r²SCAN shifted to the HSE06 gap run on Ba4MgTa10O30 (space group Imm2, #44) finished: refractive index at long wavelengths = 2.10, electronic permittivity = 4.41, refractive index at 589 nm = 2.16, birefringence at long wavelengths = 0.046, birefringence at 589 nm = 0.055, Abbe number = 28
HSE06 run on BaAgZrF7 (space group Pnma, #62) finished: computed least direct gap = 5.60 eV, computed band gap with spin-orbit coupling = 5.47 eV, computed least direct gap with spin-orbit coupling = 5.47 eV
r2SCAN run on LaCu6Zn6 (space group Immm) finished: volume = 14.5 Å³ per atom
r²SCAN+rVV10 run on Cu2SbBr6 (space group C2/m, #12) finished: formation energy = -0.47 eV per atom